Formula; System; Theory; Remark; Spacing between cation layers 1 and 2 (counted from the face with the higher vacuum level) [Å]; Spacing between cation layers 2 and 3 (counted from the face with the higher vacuum level) [Å]; Spacing between cation layers 3 and 4 (counted from the face with the higher vacuum level) [Å]; Spacing between cation layers 4 and 5 (counted from the face with the higher vacuum level) [Å]; Spacing between cation layers 5 and 6 (counted from the face with the higher vacuum level) [Å]
unsupported 6-cation-layer HfO2 (110) slab cleaved from the tetragonal P42/nmc phase; Miller indices refer to a 3.6 × 3.6 × 5.2 Å cell, 1 O per 26 Å² cell on each surface replaced by 2 F each; r²SCAN+rVV10; "not checked against measurements; it may have no barrier to the lower form; only metastable"; 2.581; 2.523; 2.533; 2.513; 2.588